Simulation summary

crystal  system  theory  remark  result
isolated Kr⁰–Kr⁰ atom pair  lowest electronic state found, head-on collision, by centre-of-mass energy  scalar-relativistic PBE0  the same calculation in r2SCAN missed its lab check on noble gases' repulsion below 80 eV  minimum internuclear distance at a collision energy of 1 eV 2.671 Å; minimum internuclear distance at a collision energy of 3 eV 2.334 Å; minimum internuclear distance at a collision energy of 10 eV 1.941 Å; minimum internuclear distance at a collision energy of 30 eV 1.562 Å; minimum internuclear distance at a collision energy of 100 eV 1.171 Å; minimum internuclear distance at a collision energy of 300 eV 0.875 Å
an isolated pair of neutral C and Sn atoms  lowest electronic state found, head-on collision, by centre-of-mass energy  scalar-relativistic PBE0  not checked against measurements  minimum internuclear distance at a collision energy of 1000 eV 0.4252 Å; minimum internuclear distance at a collision energy of 3000 eV 0.2711 Å